{"formula": "B2 CoGa", "sg": "Pm-3m", "case": "+2% biaxial strain in the (110) plane", "xc": "PBE", "lowest q = 0 optical phonon frequency ν_opt (minus sign if imaginary) [cm^-1]": 193.9}